{"formula": "lithium manganese cobalt arsenide (Li2MnCoAs2)", "sg": "P-4m2, tetragonal", "case": "(001) surface plane, film thickness 18.7 Å", "xc": "GGA-PBE", "remark": "doubtful", "surface energy σ [J m-2]": 0.33}
{"formula": "BiCdO2Cl", "sg": "P21/m, monoclinic", "case": "freestanding sheet, 2-layer slab", "xc": "HSE06@PBE", "calculated direct band gap [eV]": 4.102}